| Crystal | Symmetry | Case | observed | Theory | Result |
|---|---|---|---|---|---|
| monoclinic lutetium pyrosilicate | C2/m, monoclinic | - | density 6.23 g/cm³ (thortveitite type, monoclinic) | r2SCAN | density 6.20 g/cm^3; energy above the convex hull of competing phases -20 meV/atom; cohesive energy E_c 6.89 eV/atom |
| Cu3P4S3I3 | Pnma | interstitial H | - | the study of a defect (r²SCAN+rVV10, against HSE06's band edges) | defect formation energy of interstitial hydrogen in the +1 charge state for E_F at the top of the valence band 0.90 eV; defect formation enthalpy at mid-gap E_F under the growth conditions most favourable to the defect 1.65 eV |
| Sr4MnRh4Cu | P2/m | (001) surface | - | r2SCAN | E_surf 0.27 J m-2 |
| monoclinic RhGa2ScO6 | P2_1/m, monoclinic | - | - | HSE06 | theoretical energy band gap 3.40 eV |
| trigonal Co20CsAs6 | P-3m1, trigonal | - | - | r2SCAN | net magnetic moment μ 1.29 μB/atom |
| orthorhombic Ga4As2S3 | Cmc2_1, orthorhombic | (010) face | - | r²SCAN+rVV10 | IP 6.08 eV |
| rhombohedral HfCsTe2 | R-3m, rhombohedral | - | - | r²SCAN+rVV10 | bulk modulus K 40 GPa |
| orthorhombic Zn2Mg5O7 | Pmmn, orthorhombic | - | - | r2SCAN | net magnetic moment μ 0.00 μB/atom |
| zinc blende gallium arsenide | F-43m, cubic | - | - | G0W0 from r²SCAN (with r²SCAN's spin-orbit coupling added) | theoretical energy difference between the lowest direct and fundamental quasiparticle gaps (G₀W₀ including spin–orbit coupling) 0.00 eV |
| tetragonal BeWSi10C12 | P-42m, tetragonal | - | - | r2SCAN | mean atomic volume 10.5 Å^3/atom |
| Pd2SbTe3 | Cm | - | - | r²SCAN+rVV10 | mean atomic volume 24.4 Å^3/atom |
| tetragonal TiHfSb | I4/mmm, tetragonal | (116) face | - | r2SCAN | E_surf 1.54 J m-2 |